MgO in #225, carbon substitutional on oxygen (CO), charge-state-specific ground-state geometry / DFT (r2SCAN) (remark: not checked against measurements) / relaxation volume in charge state 0: 6.8 Å3
β-Ga2O3 in C2/m, Ag on Ga's site, in its lowest form at each charge / hybrid DFT (HSE06) (remark: not checked against measurements) / relaxation volume in charge state 0: 7.0 Å3
zinc-blende Si0.5Ge0.5, selenium substitutional on silicon (SeSi), alloy with ordered site occupancies, energetically preferred defect structure taken separately for each charge / DFT (r2SCAN) (remark: not checked against measurements) / relaxation volume in charge state 0: 9.5 Å3 / dE_f/dε for biaxial strain in the (001) plane, tension positive, q = 0: -65 meV/% / ∂E_form/∂ε for [110] uniaxial loading with free lateral relaxation, tensile strain positive, charge 0: -31 meV/%
rock-salt TiN in Fm-3m, As on N's site next to a vacancy of N, in the lowest form on its migration path / DFT (r2SCAN) (remark: a rival form or path lies close; not checked against measurements) / relaxation volume: 14.6 Å3
NiSi in #62, interstitial fluorine (F_i), alternative low-energy configuration, F coordinated to 1 Si and 3 Ni, 1.02 Å from the closest Si site of the defect-free lattice / DFT (r2SCAN) (remark: rough, from a coarse k-mesh) / relaxation volume: 14.6 Å3
monoclinic HfO2 in #14, interstitial molybdenum (Mo_i), charge-state-specific ground-state geometry / hybrid DFT (HSE06) (remark: the spin is unsure; not checked against measurements) / relaxation volume in charge state 0: 14.5 Å3 / dE_f/dε for biaxial strain in the (001) plane, tension positive, q = 0: -76 meV/% / ∂E_form/∂ε for [100] uniaxial loading with free lateral relaxation, tensile strain positive, charge 0: -76 meV/%
4H-SiC in P63mc, Ga on Si's site, in its lowest form at each charge / DD-r2SCAN (remark: not checked against measurements) / relaxation volume in charge state 0: 4.3 Å3 / dE_f/dε for biaxial strain in the (001) plane, tension positive, q = 0: -83 meV/% / strain derivative of the defect formation energy for uniaxial stress along [100] (tensile strain positive), charge state 0, minimum over defect orientations: -78 meV/% / strain derivative of the defect formation energy for uniaxial stress along [100] (tensile strain positive), charge state 0, maximum over defect orientations: -11 meV/%
c-Si, interstitial titanium (Ti_i), charge-state-specific ground-state geometry / DD-r2SCAN / relaxation volume in charge state 0: 5.8 Å3 / dE_f/dε for biaxial strain in the (001) plane, tension positive, q = 0: -46 meV/% / strain derivative of the defect formation energy for uniaxial stress along [110] (tensile strain positive), charge state 0, minimum over defect orientations: -23 meV/% / strain derivative of the defect formation energy for uniaxial stress along [110] (tensile strain positive), charge state 0, maximum over defect orientations: -20 meV/%
Al3Zr in #221, interstitial oxygen (O_i) / DFT (r2SCAN) / ΔV_rel, 216-site supercell: 11.4 Å3 / minimum interatomic distance between the defect atom and Al: 1.82 Å / Bader charge on the O point-defect atom: -1.87 e
zinc-blende GaP, silicon–vacancy defect pair (SiGa–VP), charge-state-specific ground-state geometry / DFT (r2SCAN) (remark: not checked against measurements) / relaxation volume in charge state 0: -14.5 Å3 / minimum dE_f/dε over defect orientations for biaxial tensile strain in the (001) plane, charge state 0: 39 meV/% / maximum dE_f/dε over defect orientations for biaxial tensile strain in the (001) plane, charge state 0: 196 meV/% / strain derivative of the defect formation energy for uniaxial stress along [110] (tensile strain positive), charge state 0, minimum over defect orientations: -15 meV/% / strain derivative of the defect formation energy for uniaxial stress along [110] (tensile strain positive), charge state 0, maximum over defect orientations: 170 meV/%
Rh in #225, zirconium substitutional (ZrRh) / DFT (r2SCAN) / ΔV_rel, 216-site supercell: 6.6 Å3 / minimum interatomic distance between the defect atom and Rh: 2.72 Å / Bader charge on the Zr point-defect atom: 1.73 e
L12 Al3Sc, aluminum vacancy (VAl) / DFT (PBEsol) (remark: not checked against measurements) / relaxation volume: -1.4 Å3 / minimum dE_f/dε over defect orientations for biaxial tensile strain in the (001) plane: 8 meV/% / (dE_f/dε_∥)_max over orientations, (001) biaxial strain, tension positive: 23 meV/% / strain derivative of the defect formation energy for uniaxial stress along [100] (tensile strain positive), minimum over defect orientations: -3 meV/% / maximum ∂E_form/∂ε over orientations, uniaxial tension along [100] with lateral relaxation: 10 meV/%
cubic In2O3, tantalum substitutional on indium (TaIn), charge-state-specific ground-state geometry / hybrid DFT (HSE06) (remark: not checked against measurements) / relaxation volume for q = +2, EF at the VBM: -1.9 Å3 / relaxation volume for q = +2, EF at the CBM: 10.0 Å3 / lowest (most negative or least positive) strain derivative of the formation energy among defect orientations, (001) biaxial tension, charge state +2, Fermi level at the valence band maximum: 16 meV/% / maximum dE_f/dε over defect orientations for biaxial tensile strain in the (001) plane, q = +2, EF at the VBM: 26 meV/% / strain derivative of the defect formation energy for uniaxial stress along [110] (tensile strain positive), charge state +2, EF at the VBM, minimum over defect orientations: 6 meV/% / maximum strain derivative of the defect formation energy over orientations, uniaxial tension along [110], charge state +2, Fermi level at the VBM: 9 meV/%
zinc-blende InP, interstitial phosphorus (P_i), charge-state-specific ground-state geometry / DFT (r2SCAN) / relaxation volume for q = +1, EF at the VBM: 23.1 Å3 / relaxation volume for q = +1, EF at the CBM: 36.7 Å3 / lowest (most negative or least positive) strain derivative of the formation energy among defect orientations, (001) biaxial tension, charge state +1, Fermi level at the valence band maximum: -159 meV/% / maximum dE_f/dε over defect orientations for biaxial tensile strain in the (001) plane, q = +1, EF at the VBM: 50 meV/% / strain derivative of the defect formation energy for uniaxial stress along [110] (tensile strain positive), charge state +1, EF at the VBM, minimum over defect orientations: -83 meV/% / maximum strain derivative of the defect formation energy over orientations, uniaxial tension along [110], charge state +1, Fermi level at the VBM: 52 meV/%
RhAl in Pm-3m, interstitial Al / DFT (r2SCAN) (remark: a host atom left its site as it relaxed) / ΔV_rel, 216-site supercell: 27.7 Å3 / minimum interatomic distance between the defect atom and Rh: 2.21 Å
C16 CuAl2, hafnium substitutional on copper (HfCu) / DFT (PBEsol) (remark: not checked against measurements) / relaxation volume: 19.2 Å3 / slope of the defect formation energy versus biaxial strain in the (001) plane (tensile positive): -135 meV/% / slope of defect formation energy vs. axial tensile strain, uniaxial stress in the [100] direction: -44 meV/%
CoSi2 in #225, silicon vacancy (VSi) / DFT (r2SCAN) / ΔV_rel, 192-site supercell: -5.3 Å3 / shortest vacancy–Co distance: 2.15 Å
alpha-quartz SiO2, interstitial hydrogen (H_i), lowest-energy structure on the migration pathway / hybrid DFT (HSE06) (remark: a rival form or path lies close; not checked against measurements) / relaxation volume for q = -1, EF at the VBM: 19.3 Å3 / relaxation volume for q = -1, EF at the CBM: 2.4 Å3
hafnon (HfSiO4), boron substitutional on silicon (BSi), charge-state-specific ground-state geometry / hybrid DFT (HSE06) (remark: not checked against measurements) / relaxation volume in charge state 0: -5.6 Å3
B2 RuAl in #221, scandium substitutional on ruthenium (ScRu) / RPBE (remark: not checked against measurements) / relaxation volume: 9.2 Å3 / slope of the defect formation energy versus biaxial strain in the (001) plane (tensile positive): -118 meV/% / slope of defect formation energy vs. axial tensile strain, uniaxial stress in the [100] direction: -40 meV/%
β-NiAl, tantalum substitutional on nickel (TaNi) / RPBE (remark: not checked against measurements) / relaxation volume: 12.6 Å3 / slope of the defect formation energy versus biaxial strain in the (001) plane (tensile positive): -81 meV/% / slope of defect formation energy vs. axial tensile strain, uniaxial stress in the [100] direction: -24 meV/%
diamond (C), indium–vacancy pair (InC–VC), lowest-energy structure on the migration pathway / DFT (r2SCAN) (remark: this method missed its lab check) / relaxation volume for q = +1, EF at the VBM: 9.3 Å3 / relaxation volume for q = +1, EF at the CBM: 10.1 Å3
ordered Hf0.5Zr0.5O2 in #7, fluorine–silicon defect pair (FO–SiHf), alloy with ordered site occupancies, energetically preferred defect structure taken separately for each charge / DD-r2SCAN (remark: not checked against measurements) / relaxation volume for q = +1, EF at the VBM: 4.5 Å3 / relaxation volume for q = +1, EF at the CBM: 6.7 Å3 / strain derivative of the defect formation energy, dE_f/dε, for biaxial tension in the (001) plane, q = +1, EF at the VBM: -92 meV/% / strain derivative of the defect formation energy under uniaxial tension along [100], charge state +1, Fermi level at the VBM: -80 meV/%
alpha-GaN, silicon–hydrogen defect pair (Si_Ga–H_i), charge-state-specific ground-state geometry / DFT (r2SCAN) (remark: the pair may not be bound; not checked against measurements) / relaxation volume for q = +2, EF at the VBM: 3.2 Å3 / relaxation volume for q = +2, EF at the CBM: 14.6 Å3 / strain derivative of the defect formation energy, dE_f/dε, for biaxial tension in the (001) plane, q = +2, EF at the VBM: -78 meV/% / strain derivative of the defect formation energy for uniaxial stress along [100] (tensile strain positive), charge state +2, EF at the VBM, minimum over defect orientations: -29 meV/% / maximum strain derivative of the defect formation energy over orientations, uniaxial tension along [100], charge state +2, Fermi level at the VBM: -22 meV/%
α-Al2O3 in #167, fluorine–fluorine defect pair (FO–FO), charge-state-specific ground-state geometry / DD-r2SCAN (remark: the pair may not be bound; not checked against measurements) / relaxation volume for q = +2, EF at the VBM: 3.8 Å3 / relaxation volume for q = +2, EF at the CBM: 19.9 Å3 / strain derivative of the defect formation energy, dE_f/dε, for biaxial tension in the (001) plane, q = +2, EF at the VBM: 76 meV/% / strain derivative of the defect formation energy for uniaxial stress along [100] (tensile strain positive), charge state +2, EF at the VBM, minimum over defect orientations: 14 meV/% / maximum strain derivative of the defect formation energy over orientations, uniaxial tension along [100], charge state +2, Fermi level at the VBM: 51 meV/%
fcc Au, tantalum substitutional (TaAu) / DFT (PBEsol) (remark: this method missed its lab check) / relaxation volume: 0.6 Å3 / slope of the defect formation energy versus biaxial strain in the (111) plane (tensile positive): -4 meV/% / slope of defect formation energy vs. axial tensile strain, uniaxial stress in the [100] direction: 0 meV/%
Al3Li in #221, interstitial aluminum (Al_i), Al-Al dumbbell on the Al site, approximately along ⟨001⟩ / DFT (r2SCAN) / ΔV_rel, 108-site supercell: 46.0 Å3
Mo5Si3 in #140, silicon-on-molybdenum antisite (SiMo), site symmetry -42m, multiplicity 4 / DFT (r2SCAN) / ΔV_rel, 128-site supercell: -2.6 Å3 / QTAIM charge of the Si antisite atom: 0.08 e
RuSi in #221, off-center B on the Si site / DFT (r2SCAN) / ΔV_rel, 216-site supercell: -2.0 Å3 / minimum interatomic distance between the defect atom and Ru: 2.14 Å / displacement of the B defect atom from its site center: 0.83 Å / Bader charge on the B point-defect atom: -0.14 e
rutile SnO2 in P42/mnm, Ag on Sn's site, in its lowest form at each charge / DD-r2SCAN (remark: not checked against measurements) / relaxation volume in charge state 0: -1.2 Å3
rutile GeO2 in #136, fluorine substitutional on oxygen (FO), charge-state-specific ground-state geometry / DD-r2SCAN (remark: not checked against measurements) / relaxation volume for q = +1, EF at the VBM: 1.6 Å3 / relaxation volume for q = +1, EF at the CBM: 9.9 Å3 / strain derivative of the defect formation energy, dE_f/dε, for biaxial tension in the (001) plane, q = +1, EF at the VBM: -33 meV/% / strain derivative of the defect formation energy under uniaxial tension along [100], charge state +1, Fermi level at the VBM: -9 meV/%
A-La2O3, interstitial argon (Ar_i), lowest-energy structure on the migration pathway / DFT (r2SCAN) (remark: a rival form or path lies close; not checked against measurements) / relaxation volume in charge state 0: 13.5 Å3